the reaction cyclo[C(C(C)(CH2))CCHC(CH2)CHCH]* + O* → cyclo[C(C(C)(CH2))CCC(CH2)CHCH]* + OH* on Ru(10-15)
functional: harmonic transition-state theory on rev-vdW-DF2
remark: this method missed its lab check on barriers
log10 of the backward rate constant in s⁻¹ (300 °C, per site at unit coverages): 2.6

diffusion of the Al vacancy in bulk NiAl
functional: rev-vdW-DF2
remark: the same calculation in r2SCAN missed its lab check
migration barrier: 1.67 eV

B-substituted wurtzite AlN (25% cation-site substitution), 0 GPa, Al36B12N48 quasirandom supercell, single configuration
functional: HSE06 on r²SCAN+rVV10 geometries
remark: this method missed its lab check
theoretical band gap (counting any defect levels): 5.19 eV

pseudomorphic zinc on copper (110), 2 ML film
functional: r²SCAN+rVV10
work function: 4.57 eV
shortest distance from the first layer to substrate Cu: 2.57 Å
Bader charge per atom of the first layer: 0.06 e
magnitude of the top layer's Hirshfeld spin moment per atom: 0.00 μB